Calculated properties

YAG (yttrium aluminum garnet), substitutional Zn on the Y site by DFT (r2SCAN) => shortest Zn–O bond length, q = 0 2.06 Å, off-center displacement of Zn (charge state 0) 0.55 Å
α-tellurium(IV) oxide, Zn interstitial defect by DD-RSH-CAM => shortest Zn–O bond length, q = +2 1.95 Å, shortest Zn–O bond length, q = 0 1.92 Å
tetragonal BaTiO3 (space group P4mm), Zn on Ti's site by DFT (r2SCAN) (remark: the perfect host is probably unstable at 0 K) => shortest Zn–O bond length, q = 0 1.90 Å, off-center displacement of Zn (charge state 0) 0.36 Å, shortest Zn–O bond length, q = -1 2.06 Å, off-center displacement of Zn (charge state -1) 0.06 Å
cubic cerium(IV) oxide, substitutional Zn on the Ce site by DD-RSH-CAM => shortest Zn–O bond length, q = +4 1.95 Å, off-center displacement of Zn (charge state +4) 0.77 Å, shortest Zn–O bond length, q = +3 1.99 Å, off-center displacement of Zn (charge state +3) 0.67 Å, shortest Zn–O bond length, q = +2 2.00 Å, off-center displacement of Zn (charge state +2) 0.52 Å
tetragonal zirconium oxide, Zn interstitial defect by DD-RSH-CAM => shortest Zn–O bond length, q = +2 1.97 Å, shortest Zn–O bond length, q = 0 1.97 Å
B-tantalum(V) oxide, Zn interstitial defect by hybrid DFT (HSE06) (remark: this charge state isn't settled) => shortest Zn–O bond length, q = +2 1.94 Å
rutile SnO2 (space group P42/mnm), Zn on Sn's site by hybrid DFT (HSE06) => shortest Zn–O bond length, q = +1 1.89 Å, off-center displacement of Zn (charge state +1) 0.46 Å, shortest Zn–O bond length, q = -1 2.05 Å, off-center displacement of Zn (charge state -1) 0.00 Å, shortest Zn–O bond length, q = -2 2.09 Å, off-center displacement of Zn (charge state -2) 0.01 Å
rhombohedral yttrium oxide fluoride, substitutional Zn on the Y site by DFT (r2SCAN) => shortest Zn–O bond length, q = +1 2.00 Å, off-center displacement of Zn (charge state +1) 0.50 Å, shortest Zn–O bond length, q = -1 2.03 Å, off-center displacement of Zn (charge state -1) 0.46 Å
bixbyite indium sesquioxide (space group No. 206), substitutional Zn on the In site, Wyckoff 24d, CN = 6 (O), d_avg = 2.19 Å by DD-RSH-CAM (remark: this charge state isn't settled) => shortest Zn–O bond length, q = +3 1.96 Å, off-center displacement of Zn (charge state +3) 0.49 Å